cubic AlCr (Fd3̄m, No. 227), neutral chromium vacancy (VCr), 32-atom supercell by MS0 (remark: doubtful: the moment doesn't fit the electron count, so bands are partly filled on this k-mesh) → total magnetization of the cell 5.088 Bohr magnetons, maximum spin magnetic moment on a single atom 3.017 Bohr magnetons
calcite calcium carbonate (R3̄c, No. 167), phosphorus substituting for oxygen (PO), 1/24 substitution by r2SCAN meta-GGA → total magnetization of the cell 1 Bohr magnetons, maximum spin magnetic moment on a single atom 0.235 Bohr magnetons